DFT results

Within PBEsol on HSE06 geometries, a complex of a zinc substitutional on gallium and a zinc substitutional on gallium in wurtzite GaN (charge 0, spin 1, about Cs symmetry, nucleus: Ga with 4 N at 1.93 to 1.95 Å, 1.93 Å from the atom with the most spin) (remark: probably depends on the cell's size; the isotropic part lacks core polarization) is found to have an isotropic hyperfine parameter a(⁶⁹Ga) of -34.6 MHz and an anisotropic part (A∥ − a<sub>iso</sub>)/2 of the ⁶⁹Ga hyperfine interaction of -0.33 MHz.
Al on Ga's site next to Li on Ga's site in beta-Ga2O3 in C2/m (charge 0, spin 1, on the Ga site with 4 O at a mean 1.84 Å and the Ga site with 6 O at a mean 2.00 Å, about C1 symmetry, nucleus: Ga with 4 O at 1.81 to 1.89 Å, 1.89 Å from the atom with the most spin) was studied in HSE06 (remark: the isotropic part lacks core polarization), where its isotropic hyperfine parameter a(⁶⁹Ga) equals -40.4 MHz and its anisotropic part (A∥ − a<sub>iso</sub>)/2 of the ⁶⁹Ga hyperfine interaction equals 0.63 MHz.
Within DD-PBE0 on HSE06 geometries, Si on As's site next to a vacancy of Ga in zinc-blende GaAs in F-43m (charge -1, spin 1/2, about Cs symmetry, nucleus: Ga with 4 As at 2.45 to 2.47 Å, 2.46 Å from the atom with the most spin) (remark: this charge is never the stable one; the isotropic part lacks core polarization) is found to have an isotropic hyperfine parameter a(⁶⁹Ga) of -34.4 MHz and an anisotropic part (A∥ − a<sub>iso</sub>)/2 of the ⁶⁹Ga hyperfine interaction of 2.73 MHz.